Simulation summary

Cu1 Gd1 O3 (#167) by DFT-r2SCAN -> mean net atomic charge of Gd from Bader analysis 2.18 e, mean net atomic charge of Cu from Bader analysis 1.42 e, mean net atomic charge of O from Bader analysis -1.20 e
Cu3 P8 Zr4 (#115) by DFT-r2SCAN -> mean net atomic charge of Zr from Bader analysis 1.77 e, mean net atomic charge of Cu from Bader analysis 0.18 e, mean net atomic charge of P from Bader analysis -0.95 e
Bi3 Hf1 Nb1 O9 (#4) by DFT-r2SCAN -> mean net atomic charge of Bi from Bader analysis 1.98 e, mean net atomic charge of Hf from Bader analysis 2.70 e, mean net atomic charge of Nb from Bader analysis 2.83 e, mean net atomic charge of O from Bader analysis -1.28 e
La1 Pd6 Sb4 (#187) by DFT-r2SCAN -> mean net atomic charge of La from Bader analysis 1.54 e, mean net atomic charge of Pd from Bader analysis -0.37 e, mean net atomic charge of Sb from Bader analysis 0.17 e